First-principles data

PBEsol predicts that Cu₂AgIr₃ (P3m1, No. 156) (on the lattice of Co3AgCu2) has a density of states N(E) averaged over approximately EF ± 0.2 eV of 0.677 states/eV per atom.

HSE12s predicts that Ni₁₁Hf₉ (I4/m, No. 87) has a density of states N(E) averaged over approximately EF ± 0.4 eV of 0.461 states/eV per atom.